r2SCAN+rVV10 gives the (010) surface of Gd2Te5 [Cmcm] an E_surf of 0.18 J m⁻². r2SCAN+rVV10 gives Bi2AsTe [R-3m] a crystal density of 8.66 g/cc, a decomposition energy ΔE_d (compound minus competing phases) of 100 meV/atom, a crystal binding energy relative to isolated atoms of 2.69 eV atom⁻¹ and a DOS(E_F) of 0.75 per eV per atom. r2SCAN+rVV10 gives the (10-11) surface plane of SrGa2Sb2O7 [R32] an E_surf of 0.92 J m⁻². DFT (r2SCAN) predicts that SrBiO3 [P21/c] (element: O, face: (0 0 1)) has an energy to create one oxygen vacancy on a crystal facet of 1.66 eV. DFT (r2SCAN) predicts that Tb4PtGa12 [Im-3m] has a bulk modulus B_0 of 90 GPa. HSEsol gives Lu12Y11MoO26(O2)11 [Cm] a crystal density of 7.49 g/cc and a decomposition energy ΔE_d (compound minus competing phases) of 76 meV/atom. DFT (r2SCAN) predicts that the (100) surface of D03 Fe3Ga [Fm-3m] has an E_vac − E_F of 4.19 eV. r2SCAN+rVV10 predicts that Y3AlO6 [Cmc21] has a crystal density of 5.00 g/cc, a decomposition energy ΔE_d (compound minus competing phases) of 21 meV/atom and a crystal binding energy relative to isolated atoms of 7.18 eV atom⁻¹.